Simulation summary

* amorphous HfO2 film on amorphous Al2O3, O atom (bonded to 1 Al at 1.88 Å and 2 Hf at 2.05 to 2.16 Å; 2.8 Å from the defect's centre; 1.7 Å into the amorphous HfO2 from the interface) at an O vacancy (charge +2; 3.1 Å into the amorphous HfO2 from the interface) in a stack: PBEsol ΔSCF on HSE06 geometries (remark: atoms' shifts narrowly missed their lab check; one small model of the interface) ΔBE (O 1s, same atom, with defect minus without) 0.77 eV, ΔEB^initial(O 1s) vs. the same atom without the defect 0.84 eV, final-state contribution to the O 1s core-level shift relative to the same atom without the defect -0.07 eV
* glassy InGaZnO4, In atom (neighbours O at 2.05, 2.07, 2.25, 2.41 and 2.53 Å; nearest metal In at 3.34 Å; 1.97 Å from the defect) at an O vacancy (charge +1; the missing O was bonded to 2 In and 1 Ga; nearest metals In at 1.9 Å, In at 2.0 Å, Ga at 2.6 Å, Ga at 2.7 Å and In at 3.5 Å): LAK on r2SCAN geometries (remark: not checked against measurements; a learned potential made the glass; the isotropic part lacks core polarization) isotropic hyperfine constant A_iso of ¹¹⁵In 1620 MHz, weakest principal hyperfine coupling to the indium-115 nucleus 1559 MHz, middle eigenvalue of the In-115 hyperfine matrix (ordered by magnitude) 1562 MHz, principal value of A(¹¹⁵In) with the largest magnitude 1740 MHz
* Pca2₁ HfO2 with 3.12% Sr on cation sites, compensated by vacancies on 1.56% of O sites, (001) film at 0% biaxial strain, one quasi-random Hf31SrO63 cell, uniform polarization reversal through the tetragonal structure: DFT (PBEsol) (remark: the same calculation in r2SCAN+rVV10 missed its lab check; the tetragonal structure is distorted; real films switch at far lower fields) Ec (intrinsic, max. path slope, forward) 16.9 MV/cm, ideal coercive field from the steepest point of the switching energy profile, backward 10.8 MV/cm
* OH-terminated amorphous SiO2 (4.1 OH nm⁻²), band of the O-H stretch of hydrogen-bonded OH bonded to Si (the 3rd highest in wavenumber of 3 such; one mode per cell) at the reacting site after the step O-H* + Hf(NEtMe)4 → O-Hf(NEtMe)3* + HNEtMe, 1.5 nm² cell: rev-vdW-DF2 (remark: one small patch, and a learned potential made the glass; the product may have lower forms) mean length of the bonds involved in the stretch 1.055 Å
* monoclinic HfO2 (P21/c), S on O's site, on the O site with 3 Hf neighbours at a mean 2.08 Å, net spin 1 μB at charge +1 and 0 μB at charge 0: HSE06 hybrid DFT (remark: it has rearranged away from the named sites; one charge is never the lowest (negative U); the host also self-traps holes; such barriers missed their lab check, and real ones can be far lower) classical hole-capture energy barrier from the crossing of the configuration-coordinate curves, initial charge 0 0.11 eV, Marcus barrier for hole capture in charge state 0 0.02 eV
* RhCp(CO)2 adsorbed on Rh(211): detailed balance with unit sticking on optB88-vdW//rev-vdW-DF2 (remark: the same calculation in rev-vdW-DF2 missed its lab check on binding energies; a bond is so stretched that an adsorbate may be little more than its pieces) common logarithm of the desorption rate coefficient k_des in s⁻¹ at 200 °C -31.0, common logarithm of the desorption rate coefficient k_des in s⁻¹ at 300 °C -22.3, common logarithm of the desorption rate coefficient k_des in s⁻¹ at 400 °C -16.3
* scission of surface-bound CCHC into surface-bound CHC and a carbon adatom on Co(0001): r2SCAN+rVV10//rev-vdW-DF2 (remark: the same calculation in rev-vdW-DF2 missed its lab check; the barrier may be too low, as DFT didn't follow the whole path) intrinsic activation energy of the surface step, from the adsorbed reactant 1.13 eV
* SiCl* on Ru/Si-terminated RuSi(110) (CsCl-type), 0.97 nm² cell: RPBE//rev-vdW-DF2 (remark: not checked against measurements) mean formation energy per adsorbate at 1.0 per nm², referenced to SiH4(g), HCl(g) and H2(g) -1.06 eV, mean formation energy per adsorbate at 3.1 per nm², referenced to SiH4(g), HCl(g) and H2(g) -1.04 eV, mean formation energy per adsorbate at 4.1 per nm², referenced to SiH4(g), HCl(g) and H2(g) -0.95 eV, mean formation energy per adsorbate at 5.1 per nm², referenced to SiH4(g), HCl(g) and H2(g) -0.90 eV, mean formation energy per adsorbate at 6.2 per nm², referenced to SiH4(g), HCl(g) and H2(g) -0.89 eV, mean formation energy per adsorbate at 7.2 per nm², referenced to SiH4(g), HCl(g) and H2(g) -0.81 eV
* Ta3Ru5B2 (P4/mbm), r2SCAN structure: PBEsol + Boltzmann transport with a constant relaxation time (remark: the same calculation in r2SCAN missed its lab check on Hall coefficients for a constant mean free path; so anisotropic that a polycrystal's value can lie far from the mean) 295 K ordinary Hall coeff. (low field, B along a, − for electrons, + for holes) -8.51 ×10⁻¹⁰ m³/C, ordinary Hall coefficient R0 in the low-field limit (T = 295 K, H ∥ c, negative for electrons) 24.1 ×10⁻¹⁰ m³/C, ordinary Hall effect (OHE) coefficient averaged over orientations at 295 K (weak field, negative for electrons) 2.38 ×10⁻¹⁰ m³/C
* lanthanum-doped wurtzite AlN, 16.7% of cation sites, column-ordered along the c direction, stress-free, Al40La8N48 cell, single domain: r2SCAN+rVV10 (remark: not checked against measurements) stiffness matrix element C11 291 GPa, stiffness matrix element C12 134 GPa, stiffness matrix element C13 95 GPa, stiffness matrix element C33 365 GPa, stiffness matrix element C44 83 GPa
* glassy In2O3, O atom (bonded to 3 In; 3.75 Å from the defect) at interstitial H (charge +1; as a hydroxyl; nearest metals In at 2.9 Å, In at 2.9 Å, In at 2.9 Å, In at 3.1 Å and In at 3.1 Å): r2SCAN meta-GGA (remark: not checked against measurements; a learned potential made the glass; without the cell's charged background, about 0.2 eV higher per unit of positive charge; with the core hole its sign may differ) initial-state ΔBE(O 1s) vs. the O mean in the defect-free film -0.20 eV, initial-state chemical shift of the O 1s XPS binding energy from the same atom's defect-free value -0.01 eV
* S at the Σ17 (530)[001] symmetric tilt grain boundary in bcc Mo, most stable site, one solute atom per 0.87 nm²: r2SCAN meta-GGA shortest S-Mo distance from the solute 2.26 Å, q_Bader of the S solute -1.32 e, Voronoi volume VV of solute S 12.2 Å³
* one Pd atom on free-standing pristine graphene, at 2% biaxial tension: rev-vdW-DF2 on r2SCAN+rVV10 geometries (remark: not checked against measurements) penetration barrier through the sheet from the landing site 9.99 eV
* HfSiO4 with an amorphous structure, reaction Hf-O + H2O → Hf-OH + H-O of one molecule with one Hf-O bond, at one 2.1 Å bond picked for a low transition state, with the attacked Hf bonded to 5 O, and the leaving O to 3 Hf at angles of 97° and 108° to the bond: r2SCAN on r2SCAN+rVV10 geometries (remark: not checked against measurements; a learned potential made the glass; the search is unsure in glasses with a metal) reactant complex energy with respect to the isolated molecule and the empty glass -1.04 eV
* gas-phase reaction SiF3(NMe2) → SiF3 + NMe2: PBE0-D3(BJ) Si-L bond length in the reactant (L = leaving ligand, bound through N) 1.671 Å, total Wiberg-Mayer bond order to the leaving ligand 0.89, compliance-based force constant of the bond that breaks 526 N/m, Q_Bader(L), L = leaving ligand, reactant geometry -0.74 e, electronic bond dissociation energy without fragment relaxation 439 kJ mol⁻¹
* NbSi2 (P6_422), (10-11) surface plane, outer planes as cut: Nb/NbSi/Si/Si at depths of 0.0/0.6/1.1/1.7 Å: rev-vdW-DF2 (remark: not checked against measurements) WF 3.73 eV; vs experiment: NbSi2 (P6222): work function 4.34 eV
* gas-phase dissociation IrCp(cod)⁺ → Ir(cod) + Cp⁺, cod: 1,5-cyclooctadiene: ωB97M-V//ωB97X-D3(BJ) (remark: not checked against measurements) reaction energy for dissociation at 0 K 6.69 eV
* Co at the [1-100](11-22) STGB in hcp Ru (tilt axis [1-100], boundary plane (11-22)), one solute atom per 0.95 nm²: RPBE (remark: only its sign in r2SCAN was checked against measurements) effect of solute on work of separation, per solute atom, Rice-Wang (positive = cohesion-enhancing, negative = embrittling), ground-state solute site on either fracture surface -0.32 eV
* atomic S adsorbed on Si(100)-(2×1), with one Cl on each dimer atom, coverage 0.85 per nm²: ωB97M-V//r2SCAN+rVV10 (remark: not checked against measurements; a bond of the surface opens) adsorbate binding energy Eb (more negative = stronger binding) -4.22 eV
* reaction SbBr2(NH2)(g) + e⁻ → SbBr2⁺(g) + NH2(g) + 2e⁻: r2SCAN-D4//ωB97X-D3(BJ) (remark: not checked against measurements) thermodynamic energy threshold E_thr at 0 K 10.72 eV
* neutral aqueous hydrolysis of Ge(SiH3)2(OH)–SiH3 (a cluster mimicking SiGe) at the Ge–Si bond, 3 further explicit waters, in pure water, direct path with no adduct: ωB97M-V/SMD//B3LYP-D4 (remark: this method missed its lab check) ΔE_elec of the reactant complex vs. separated reactants -33.6 kJ mol⁻¹, electronic energy of the transition state relative to the separated reactants (Ge-O forms, Ge-Si breaks and H transfer) 121.0 kJ/mol, ΔEel(separated reactants → product complex) -35.6 kJ mol⁻¹
* gas-phase dissociative ionization e⁻ + n-C3F7 → C2F5⁺ + CF2 + 2 e⁻, parent molecule: heptafluoropropyl radical: ωB97M-V//ωB97X-D3(BJ) (remark: not checked against measurements) thermodynamic energy threshold E_thr at 0 K 11.36 eV
* HF-promoted aqueous hydrolysis of Si(OH)3-Cl at the Si-Cl bond, 3 further explicit waters, etchant at 1 mol/L, an alternative to the lowest path found, associative path: ωB97M-V/C-PCM//B3LYP-D4 (remark: this method missed its lab check) ΔG‡ at 25 °C (maximum rise in G from the reactants or any prior minimum) 57.9 kJ mol⁻¹
* IrCl3* → IrCl2* + Cl* on Ir(111): r2SCAN+rVV10//rev-vdW-DF2 (remark: this method puts whole depositions too far uphill; a bond is so stretched that an adsorbate may be little more than its pieces) surface reaction energy ΔE, each adsorbate in its own cell -0.35 eV
* bare Cu(111) versus methylated amorphous SiO2 (a model of SiOCH), with 2.8 Si-CH3 and 1.4 OH per nm², initial uptake of dicarbonyl(cyclopentadienyl)(ethyl)ruthenium with no inhibitor, precursor at 10 Pa: transition-state theory on optB88-vdW//r2SCAN+rVV10 (no better than guessing on published processes) (remark: r2SCAN+rVV10 missed its lab check on sticking probabilities; first steps on ideal surfaces, not a film's selectivity; one patch of a glass that a learned potential made; the limits are for a further step that takes 1 s or no time; the slab may have a lower form; this approach missed its lab check on selectivity; uptake on Cu(111) may be too low) lower estimate of log10 of the relative uptake rate, Cu(111) vs. SiOCH, at T = 150 °C 3.3, lower estimate of log10 of the relative uptake rate, Cu(111) vs. SiOCH, at T = 250 °C 1.6, lower estimate of log10 of the relative uptake rate, Cu(111) vs. SiOCH, at T = 350 °C -0.7, upper bound on log10 of the uptake-rate ratio, Cu(111) to SiOCH, at 150 °C 8.2, upper bound on log10 of the uptake-rate ratio, Cu(111) to SiOCH, at 250 °C 5.6, upper bound on log10 of the uptake-rate ratio, Cu(111) to SiOCH, at 350 °C 4.0
* atomic Br adsorbed on bare NiSi(010), in the setting Pnma, whose b is the shortest axis, coverage 0.89 per nm²: r2SCAN+rVV10 (remark: the thin slab distorts; the surface is metastable, as it has a lower form) net Bader charge of the adsorbate -0.69 e, adsorption-induced work function change 0.14 eV, absolute Hirshfeld spin moment of the adsorbate 0.00 μB
* MgCl2 (10-14), reaction Mg* + 2 Cl* + iPrOH(g) → Mg vacancy + MgCl(OiPr)(g) + HCl(g) at a top Mg atom (originally bonded to 5 Cl), 1.56 nm² cell: HSE06-D3(BJ)//r2SCAN+rVV10 (remark: r2SCAN+rVV10 missed its lab check on which materials etch) overall reaction energy per removed atom 4.35 eV
* CH3CH2CH2CH3_ads on platinum (111): optB88-vdW//rev-vdW-DF2 (remark: the same calculation in rev-vdW-DF2 missed its lab check on binding energies) Gibbs adsorption energy within the harmonic approximation at 200 °C and 10 Pa 0.45 eV, Gibbs adsorption energy within the harmonic approximation at 300 °C and 10 Pa 0.68 eV, Gibbs adsorption energy within the harmonic approximation at 400 °C and 10 Pa 0.91 eV
* clean α-Al2O3(0001), surface Al atom (bonded to 3 O, and to Cl of the adsorbate; 0.5 Å above the adsorbate-free surface's top heavy atom) beside reacted GeCl4 (split into Cl3Ge (on Al and O) and Cl (on Al)), coverage 0.73 per nm²: r2SCAN ΔSCF on r2SCAN+rVV10 geometries (remark: its lab check passed, but had no case like this; its calibration, in a metal, may not carry over; other products may be lower) Al 2p3/2 XPS peak position on a binding-energy scale zeroed at the adsorbate-free surface's vacuum level and calibrated with one measured line 77.85 eV
* wurtzite GaN (P6_3mc), germanium-for-gallium substitution (GeGa), charge +1, atom: Ga with 4 N at 1.93 to 1.99 Å, 3.2 Å from the defect: PBEsol ΔSCF on r2SCAN geometries (remark: such values missed their lab check, which had only other elements) Ga 2p core-level shift (CLS) referenced to the ideal bulk crystal 0.48 eV
* Si–O bond cleavage in SiF3-OPO(OH)2 (a cluster model of phosphosilicate glass) by HF in aqueous solution, 3 further explicit waters, etchant at 1 mol/L, associative path: ωB97M-V/C-PCM//B3LYP-D4 (remark: this method missed its lab check) Gibbs energy of the third reaction intermediate (adduct) minus the summed Gibbs energies of the individual reactants at 25 °C -9.8 kJ mol⁻¹, G_TS4 − ΣG(isolated reactants) at 25 °C (cleavage of the Si–O bond and transfer of H) -18.4 kJ mol⁻¹, ΔG(separated reactants → product complex) at 25 °C -19.9 kJ mol⁻¹
* electron-impact dissociative attachment of SeO(OH) gas forming Se(OH) and O⁻: B2GP-PLYP-D3(BJ)//ωB97X-D3(BJ) (remark: not checked against measurements) thermodynamic energy threshold E_thr at 0 K 2.69 eV